Computed values

Formula, Space group, Method, Net moment [μB per atom]
Mn-Ga compound MnGa, P2_13, PBEsol, 1.01